Calculated properties

## In3Ga2As3Sb2 (R3m)
PET-OMat-S+D3(BJ) (machine-learned potential) results
mean atomic volume: 28.7 Å³/atom

## In2GaAlO6 (R3, #146)
SevenNet-l3i5 (machine-learned potential) results
mean atomic volume: 11.2 Å³/atom